With r²SCAN, we obtain for SrY3Si8CN13 (P3) a shear modulus of 110 GPa and an E of 274 GPa. With r²SCAN, we obtain for Zr3N2 (Fddd) a shear modulus of 94 GPa and an E of 243 GPa. Calculations on Mn4Sb2O9 (P-1) with r2SCAN+U yield a shear modulus of 52 GPa and an E of 140 GPa. Calculations on Ni2Au3Zn2Ga (P4/nmm) with r²SCAN yield a shear modulus of 25 GPa and an E of 72 GPa. Calculations on Te4S2O13 (Pm) with r2SCAN+D4 yield a shear modulus of 16 GPa and an E of 41 GPa. Calculations on MgAl2Te4 (Aem2) with r2SCAN+rVV10 yield a shear modulus of 17 GPa and an E of 44 GPa. Calculations on Rb3LiZn2Mo4O16 (I-42d) with r²SCAN yield a shear modulus of 15 GPa and an E of 38 GPa. With r²SCAN, we obtain for Rh2TiIn (P4/mmm) a shear modulus of 57 GPa and an E of 155 GPa. Calculations on TaW3Bi (P4/nmm) with r2SCAN+rVV10 yield a shear modulus of 52 GPa and an E of 133 GPa. Calculations on ScGe3 (Cmcm) with r²SCAN yield a shear modulus of 62 GPa and an E of 150 GPa. With r²SCAN, we obtain for Lu2O2(CO3) (C2/c) a shear modulus of 72 GPa and an E of 186 GPa. With r²SCAN, we obtain for LiZrCu4 (F-43m) a shear modulus of 53 GPa and an E of 140 GPa. Calculations on YGe3 (P63/mcm) with r²SCAN yield a shear modulus of 30 GPa and an E of 75 GPa. With r²SCAN, we obtain for KSr2Ir6Si6 (Fmmm) a shear modulus of 82 GPa and an E of 191 GPa. Calculations on NaTbS2 (Fd-3m) with r²SCAN yield a shear modulus of 35 GPa and an E of 86 GPa. Calculations on ScZr23N32 (Pm) with r²SCAN yield a shear modulus of 93 GPa and an E of 241 GPa.